We ran r²SCAN with a full core hole on an O atom (neighbours Ga at 1.85 Å (which has 4 O), Ga at 1.95 Å (5 O), Zn at 2.10 Å (4 O), In at 2.24 Å (5 O); 2.92 Å from the defect) at an O vacancy (charge +2; the missing O was bonded to 2 In and 1 Ga; nearest metals In at 2.6 Å, In at 2.6 Å, Zn at 2.8 Å, In at 2.9 Å and Ga at 3.1 Å) in a-InGaZnO4 cooled at a rate of 270 × 10¹² K/s (1 eV broadening, energy scale calibrated to ZnO's measured peak) (remark: such values missed their lab check; a learned potential made the glass) and found that its X-ray absorption onset E_onset at the O K edge (0.25 Mb criterion) is 532.71 eV, its centre of gravity of the oxygen K-edge X-ray absorption spectrum over 528–548 eV is 538.77 eV, its O K-edge NEXAFS peak position (1st of 3) is 534.8 eV, its energy of the 2nd of 3 peaks in the O K-edge XANES is 540.2 eV and its oxygen K-edge NEXAFS peak position (3rd peak out of 3) is 543.0 eV.
We ran r²SCAN with a full core hole on an O atom (neighbours Ga at 1.84 Å (which has 4 O), Ga at 1.88 Å (4 O), Ga at 1.92 Å (5 O); 1.85 Å from the defect) at an O vacancy (charge +2; the missing O was bonded to 2 Ga and 1 Zn; nearest metals Ga at 1.9 Å, Ga at 2.2 Å, Zn at 2.5 Å, Ga at 3.4 Å and Ga at 3.5 Å) in amorphous gallium zinc oxide with an atomic Ga:Zn ratio of 2:1 (1 eV broadening, energy scale calibrated to ZnO's measured peak) (remark: such values missed their lab check; a learned potential made the glass) and found that its X-ray absorption onset E_onset at the O K edge (0.25 Mb criterion) is 533.19 eV, its centre of gravity of the oxygen K-edge X-ray absorption spectrum over 528–548 eV is 538.88 eV, its O K-edge NEXAFS peak position (1st of 2) is 535.2 eV and its energy of the 2nd of 2 peaks in the O K-edge XANES is 545.9 eV.